When SnSSe stacked AbC AcB on a SnSe2 layer, its S side down and Se side up (S-Sn-Se) (site order bottom to top, uppercase = anion, coherently strained layers) is calculated with HSE06 on r2SCAN+rVV10 geometries (remark: not checked against measurements), the vacuum-aligned VBM (top-side vacuum, at fractional distance 0.24 from Γ to M) is -6.151 eV, the VBM weight on layer 1 from the bottom is 100 %, the VBM weight on layer 2 from the bottom is 0.00 %, the M-point conduction-band minimum (CBM) measured from the upper-surface vacuum level is -4.964 eV, the layer-resolved CBM weight (layer 1, numbered bottom to top) is 11 % and the layer-resolved CBM weight (layer 2, numbered bottom to top) is 89 %.

We ran HSE06 on Ru_Ti in rutile titania (P42/mnm, #136) (spin magnetic moments of 2 and 1 μB in charge states 0 and -1, respectively) (remark: depends on the cell's size; such energies were too low in their lab check) and found that its photon energy of vertical emission on electron capture at charge 0, if radiative is 0.56 eV and its vertical photoionisation energy for electron release from charge state -1 is 1.99 eV.

We ran ωB97M-V with measured sublimation enthalpies on the reaction 1/2 [Cu(iPr-amd)]2(g) → Cu(s) + CH3CH(CH3)NC(CH3)NC(CH3)CH3(g) + 1/2 H2(g) (iPr-amd: N,N'-diisopropylacetamidinate) (remark: this method missed its lab check) and found that its reaction enthalpy at 298 K is 0.49 eV.

We ran r2SCAN+rVV10 on the reaction O-H* + Ti(OMe)4 → O-Ti(OMe)3* + MeOH (first ligand exchange) on hydroxylated α-Al2O3(0001) with 15.3 bridging OH per nm² (cell area 1.37 nm²) and found that its change in zero-point energy from the adsorbed initial state to the transition state is -0.10 eV, its ΔZPE‡ relative to the separated reactants is -0.08 eV, its ΔZPE of adsorption prior to reaction is 0.02 eV and its change in zero-point energy from isolated reactants to isolated products is -0.03 eV.

When substitutional Hg on the Zn site at a pure-screw threading dislocation (b = c) in zinc(II) oxide (P63mc, #186) (b = [0001], line direction [0001], lowest-energy core found, one defect every 10.4 Å along the line) is calculated with r²SCAN, the nearest-neighbour distance of Hg in the bulk, charge state 0 is 2.23 Å, the net charge on the mercury atom from Löwdin population analysis, for the bulk defect with total charge 0 is 1.27 e and the relaxation volume in the bulk, charge state 0 is 9.3 Å3.

We ran r²SCAN on the V_O-Hf_Si complex in α-quartz silicon dioxide (P3221, #154) (defect charge of +2) (remark: such values missed their lab check; an unsure alignment) and found that its initial-state O 1s core-level binding energy shift relative to the pristine crystal for an atom 3.1 Å from the defect center is 1.75 eV, its initial-state Si 2p core-level binding energy shift relative to the pristine crystal for an atom 3.5 Å from the defect center is 1.25 eV, its initial-state Si 2p core-level binding energy shift relative to the pristine crystal for an atom 3.9 Å from the defect center is 1.30 eV, its initial-state Si 2p core-level binding energy shift relative to the pristine crystal for an atom 4.3 Å from the defect center is 1.35 eV, its initial-state O 1s core-level binding energy shift relative to the pristine crystal for an atom 4.5 Å from the defect center is 2.30 eV and its initial-state Si 2p core-level binding energy shift relative to the pristine crystal for an atom 4.6 Å from the defect center is 1.25 eV.

When the P_Ge-Bi_Ge complex in diamond-cubic germanium (lowest-energy structure taken separately for each charge) is calculated with DD-r2SCAN (remark: the pair may not be bound), the relaxation volume in charge state +2 with the Fermi level at the valence band maximum is 16.1 Å3, the ΔV_rel (q = +2, EF = EC) is 31.6 Å3, the strain derivative of the defect formation energy, dE_f/dε, for biaxial tension in the (001) plane, q = +2, EF at the VBM is -97 meV/% and the dE^f/dε under [110] uniaxial tension, charge state +2, EF = EV is -48 meV/%.

When GaMe3 adsorbed on AlN(0001), with OH on three in four of the top Al atoms and H2O on the rest (1.00 intact molecules per nm²) is calculated with RPBE-D3//r2SCAN+rVV10 (remark: not checked against measurements; the slab has an unscreened polarization field; the surface is metastable, as it has a lower form; a bond of the surface opens), the adsorption energy (negative if bound) is -0.56 eV.